H_fcc/Ru(0001) at θ_H = 1, C atom (in C4H9O; bonded to 3 H and C) of reacted butanal (turned into C4H9O (with H from the slab, on Ru)), adsorbed at a surface density of 0.99 × 10¹⁴ per cm² / r²SCAN on r²SCAN+rVV10 geometries (remark: other products may be lower; the hole is probably overscreened in this small cell) / Bader charge of C (with the core hole, counting its charge): -1.10 e / adsorbate's gain of Bader electrons with the core hole (which overstates the charge transfer): 0.24